First-principles data

ordered Al0.8In0.2P0.4Sb0.6 (Imm2) was studied in DFT (r2SCAN), where its density equals 4.061 g/cm³, its mean distance to the nearest neighbour equals 2.492 Å, its lattice constant a equals 4.205 Å, its lattice constant b equals 21.15 Å, its lattice constant c equals 5.978 Å and its mean distance from In to its 4 nearest neighbours equals 2.679 Å.
Ba4ZrTaRu2O12 (R-3m) was studied in DFT (r2SCAN), where its density equals 7.051 g/cm³, its mean distance to the nearest neighbour equals 2.175 Å, its lattice constant a equals 5.880 Å, its lattice constant c equals 28.68 Å, its mean distance from Ru to its 6 nearest neighbours equals 2.033 Å and its mean distance from Ta to its 6 nearest neighbours equals 2.011 Å.
ordered La2YP0.5Sb2.5 (P-1) was studied in DFT (r2SCAN), where its density equals 5.903 g/cm³, its mean distance to the nearest neighbour equals 3.088 Å, its lattice constant a equals 7.787 Å, its lattice constant b equals 7.787 Å, its lattice constant c equals 7.794 Å and its mean distance from La to its 6 nearest neighbours equals 3.210 Å.
Experiment gives GaCuO2 (R-3m) a density of 6.034 g/cm³ (X-ray). GaCuO2 (Cmcm) was studied in DFT (r2SCAN), where its density equals 6.255 g/cm³, its mean distance to the nearest neighbour equals 1.890 Å and its mean distance from Ga to its 6 nearest neighbours equals 1.992 Å.
Mg5ZrTa3 (Imm2) was studied in DFT (r2SCAN), where its density equals 6.792 g/cm³, its mean distance to the nearest neighbour equals 2.861 Å, its lattice constant a equals 3.567 Å, its lattice constant b equals 10.17 Å, its lattice constant c equals 10.18 Å and its mean distance from Zr to its 12 nearest neighbours equals 3.104 Å.
Within DFT (r2SCAN), HfCo2Ni2Ga3 (P-4m2) is found to have a density of 10.23 g/cm³, a mean distance to the nearest neighbour of 2.511 Å, a mean distance from Co to its 14 nearest neighbours of 2.711 Å and a mean distance from Ni to its 14 nearest neighbours of 2.711 Å.
ordered BaMgSi0.5Ge0.5 (Pmc2_1) was studied in DFT (r2SCAN), where its density equals 4.180 g/cm³, its mean distance to the nearest neighbour equals 3.023 Å, its lattice constant a equals 4.788 Å, its mean distance from Si to its 4 nearest neighbours equals 2.900 Å and its mean distance from Ge to its 4 nearest neighbours equals 2.921 Å.
Within DFT-PBEsol, Ta4Nb4Cr12CoNi3 (C2/m) is found to have a density of 10.28 g/cm³, a mean distance to the nearest neighbour of 2.504 Å, a lattice constant a of 9.863 Å, a lattice constant b of 9.413 Å, a lattice constant c of 8.156 Å and a β of the conventional cell of 123.5 °.
Mo4S2TeSe5 (Pm) was studied in r2SCAN+rVV10, where its density equals 6.506 g/cm³, its mean distance to the nearest neighbour equals 2.482 Å, its lattice constant a equals 5.709 Å, its lattice constant b equals 3.300 Å, its lattice constant c equals 13.15 Å and its β of the conventional cell equals 90.62 °.
Hf2Ni2GaSb (I-42d) was studied in hybrid DFT (HSE06), where its density equals 10.54 g/cm³, its mean distance to the nearest neighbour equals 2.542 Å, its lattice constant a equals 5.945 Å, its lattice constant c equals 11.87 Å and its mean distance from Hf to its 10 nearest neighbours equals 2.813 Å.
Within DFT (r2SCAN), HfZr3Ni2Ge2Si2 (Cm) is found to have a density of 7.885 g/cm³, a mean distance to the nearest neighbour of 2.489 Å, a lattice constant a of 9.830 Å, a lattice constant b of 3.901 Å, a lattice constant c of 9.596 Å and a β of the conventional cell of 118.1 °.
Within hybrid DFT (HSE06), ordered Zn0.5Cd2.5BeS2Te2 (Cm) is found to have a density of 5.087 g/cm³, a mean distance to the nearest neighbour of 2.387 Å, a lattice constant a of 14.47 Å, a lattice constant b of 8.406 Å, a lattice constant c of 8.359 Å and a β of the conventional cell of 124.4 °.
Within DFT (r2SCAN), MnW3B8 (Pm) is found to have a density of 10.66 g/cm³, a mean distance to the nearest neighbour of 1.909 Å, a lattice constant a of 5.182 Å, a lattice constant b of 2.991 Å, a lattice constant c of 7.182 Å and a β of the conventional cell of 104.2 °.
Within r2SCAN+D3(BJ), ordered NbTe0.5Se2.5 (Pm) is found to have a density of 6.622 g/cm³, a mean distance to the nearest neighbour of 2.625 Å, a lattice constant a of 5.396 Å, a lattice constant b of 3.513 Å, a lattice constant c of 9.477 Å and a β of the conventional cell of 98.67 °.
Within DFT-PBEsol, K3Na3As2PH3 (R3) is found to have a density of 2.188 g/cm³, a mean distance to the nearest neighbour of 2.219 Å, a lattice constant a of 8.724 Å, a lattice constant c of 12.79 Å, a mean distance from P to its nearest neighbour of 1.460 Å and a mean distance from As to its nearest neighbour of 1.569 Å.
Within DFT (r2SCAN), NiPd5C2 (C2) is found to have a density of 10.12 g/cm³, a mean distance to the nearest neighbour of 1.985 Å, a lattice constant a of 8.535 Å, a lattice constant b of 5.066 Å, a lattice constant c of 5.586 Å and a β of the conventional cell of 123.4 °.
BaSr3Bi2S (I4mm) was studied in hybrid DFT (HSE06), where its density equals 5.166 g/cm³, its mean distance to the nearest neighbour equals 3.068 Å, its lattice constant a equals 5.520 Å, its lattice constant c equals 17.94 Å, its mean distance from Sr to its 2 nearest neighbours equals 2.915 Å and its mean distance from Ba to its 2 nearest neighbours equals 3.373 Å.
Within DFT (r2SCAN), TaMoRuRh5 (Amm2) is found to have a density of 13.05 g/cm³, a mean distance to the nearest neighbour of 2.690 Å, a lattice constant a of 4.372 Å, a lattice constant b of 5.464 Å, a lattice constant c of 9.509 Å and a mean distance from Rh to its 12 nearest neighbours of 2.718 Å.
ordered FeGe4As1.5P2.5 (P1) was studied in DFT (r2SCAN), where its density equals 5.468 g/cm³, its mean distance to the nearest neighbour equals 2.336 Å, its lattice constant a equals 6.288 Å, its lattice constant b equals 6.505 Å, its lattice constant c equals 8.895 Å and its mean distance from Ge to its 4 nearest neighbours equals 2.401 Å.
Y2Ni6AlTl3 (C2/m) was studied in DFT (r2SCAN), where its density equals 9.497 g/cm³, its mean distance to the nearest neighbour equals 2.541 Å, its lattice constant a equals 10.19 Å, its lattice constant b equals 8.362 Å, its lattice constant c equals 5.635 Å and its β of the conventional cell equals 121.6 °.
Within DFT (r2SCAN), Cr5Ir4 (I4/mmm) (remark: doubtful: two programs disagree under PBEsol) is found to have a density of 14.84 g/cm³, a mean distance to the nearest neighbour of 2.607 Å, a lattice constant a of 7.919 Å and a lattice constant c of 3.672 Å.
BaCuF6 (R-3m) was studied in DFT (r2SCAN), where its density equals 4.796 g/cm³, its mean distance to the nearest neighbour equals 1.951 Å and its mean distance from Cu to its 6 nearest neighbours equals 1.831 Å.
Within DFT (r2SCAN), Pd5Ag2Au2Sn3 (Imm2) is found to have a density of 11.96 g/cm³, a mean distance to the nearest neighbour of 2.766 Å, a lattice constant a of 4.023 Å, a lattice constant b of 12.24 Å, a lattice constant c of 8.449 Å and a mean distance from Au to its 12 nearest neighbours of 2.940 Å.
ordered Hf0.25Ti0.75MoN (I4mm) was studied in DFT (r2SCAN), where its density equals 8.661 g/cm³, its mean distance to the nearest neighbour equals 2.110 Å, its lattice constant a equals 4.379 Å, its lattice constant c equals 15.24 Å, its mean distance from Hf to its 5 nearest neighbours equals 2.188 Å and its mean distance from Ti to its 5 nearest neighbours equals 2.171 Å.